Q: What does DFT (PBEsol) give for monoclinic Na3Rb2Br5 [C2/m]?
A: The calculated band gap is 3.88 eV.

Task: estimate the HISS result for monoclinic CoV4Se8 [C2/m].
Answer: calculated band gap 0.00 eV